DFT results

At the RPBE at r2SCAN's lattice level, O on C's site next to Sn on C's site in C (space group Fd-3m) (charge -2, C1 but nearly Cs symmetry) shows an O-C bond distance at the defect site of 1.273 Å.